RhPdAs (space group F-43m), on the lattice of RhNiAs; HSEsol+SOC; calculated VBM–CBM gap 0.0 eV
KNbTe$_{2}$ (space group P6$_{3}$/mmc); hybrid DFT (HSE06); calculated VBM–CBM gap 1.0 eV
LiZrIrPb (space group F-43m), on the lattice of LiZrIrSn; hybrid DFT (HSE06); calculated VBM–CBM gap 2.1 eV
AlBAs2 (space group P-4m2), -1.5% biaxial strain in the (001) plane; DFT (LDA); calculated VBM–CBM gap 0.4 eV